Within PBEsol, a neutral germanium-site vacancy (next to 4 Si) in Ge3Si2C (space group Imm2) (30-atom cell, from the pure elements) (remark: doubtful) is found to have a ΔEf of 0.83 eV. Within PBEsol, a neutral Se vacancy (site 3 of 5) in HfZr4Se10 (space group R-3m) (45-atom cell, from the pure elements) is found to have a ΔEf of 0.53 eV. A neutral N vacancy (site 6 of 8) in Ge3Si3N8 (space group Pm) (28-atom cell, from the pure elements) was studied in PBE (remark: doubtful), where its ΔEf equals 3.16 eV. Within PW91, a neutral antimony-site vacancy in Mo6GaSb (space group Pm-3) (32-atom cell, from the pure elements) (remark: doubtful: it includes the strain energy of another functional's geometry) is found to have a ΔEf of 1.70 eV. A neutral Al vacancy (site 3 of 6) in Al3As2Sb (space group P3m1) (48-atom cell, from the pure elements) was studied in PBEsol (remark: doubtful), where its ΔEf equals 2.92 eV. A neutral gallium-on-indium antisite in Sc2InGaO6 (space group R3) (40-atom cell, from the pure elements) was studied in PBEsol, where its ΔEf equals -0.61 eV. Within SevenNet-0 (machine-learned potential), a neutral aluminum-on-indium antisite in InAlO3 (space group C2/m) (30-atom cell, from the pure elements) is found to have a ΔEf of -2.99 eV. Within PBE+D3, a neutral Cu interstitial in Al2Cu (space group P-3m1) (under +2% of biaxial strain in the (0001) plane ({111} on the underlying cubic axes), 27-atom cell, Al-rich) (remark: doubtful: it includes the strain energy of another functional's geometry) is found to have a ΔEf of 1.67 eV.